Task: estimate the r2SCAN+rVV10 result for the etch step O3(g) → O (on 1 Ti) + O2 (on 2 Ti) (O3 breaking its O-O bond) on bare TiN(100) (1.16 nm² cell).
Answer: transition-state Bader charge of the reacting Ti atom 2.01 e